WMo2S2Se2Te2 [P3m1], P3m1 order with 4% unlike pairs by GAM (remark: doubtful: it includes the strain energy of another functional's geometry) -> relative energy taking the P3m1 atomic ordering with 0% unlike-species pairs as zero -0.169 meV atom⁻¹
Cr₃W [Immm, No. 71] by DFT (r2SCAN) -> enthalpy of formation 0.28 eV atom⁻¹
Mg₂S₃Sn [P3m1, No. 156] by hybrid DFT (HSE06) -> theoretical minimum vertical band gap 1.836 eV
MgAg2Sn [P4/mmm] by DFT-PBEsol -> N(E) within ~0.2 eV of E_F 0.313 states/eV per atom, Voigt–Reuss–Hill shear modulus 23.59 GPa, Hill Young's modulus E_H 64.44 GPa, C11 115.5 GPa, C12 55.38 GPa, C13 67.37 GPa